DFT results

Formula	Functional	Remark	log10 of the first-order rate coefficient at the high-pressure limit, in s⁻¹, at 200 °C	log10 of the first-order rate coefficient at the high-pressure limit, in s⁻¹, at 300 °C	log10 of the first-order rate coefficient at the high-pressure limit, in s⁻¹, at 400 °C
gas-phase reaction TiCp2HMe → TiCp2 + CH4	transition-state theory on PBE0-D3(BJ)	not checked against measurements; the products need a change of spin	6.4	7.5	8.3